Simulation summary

crystal & case & functional & remark & calculated band gap of the thin slab before the reaction step (surface states included) [eV] & highest occupied level of the slab relative to the vacuum level before the reaction [eV] & lowest unoccupied energy level of the starting slab with respect to vacuum [eV] & calculated thin-slab band gap including surface states at the transition state [eV] & calculated E$_{gap}$ (thin slab, incl. surface states, after reaction, any gas product removed) [eV] & highest occupied level of the slab relative to the vacuum level after the reaction and removal of any gaseous product [eV] \\
\hline
α-cristobalite SiO$_2$(101) with a single-silanol density of 4.9 nm⁻² & reaction O-Ta(NtBu)(NEtMe)2* + H2O → O-Ta(NtBu)(NEtMe)(OH)* + HNEtMe (co-reactant's ligand exchange; following O-H* + Ta(NtBu)(NEtMe)3 → O-Ta(NtBu)(NEtMe)2* + HNEtMe; the grafted Ta is bonded to one O of the surface), simulation cell of area 1.63 nm² & HSE06-D3(BJ)//r2SCAN+rVV10 & the reference surface relaxed to a lower form & 5.08 & -5.91 & -0.83 & 5.04 & 4.64 & -5.99 \\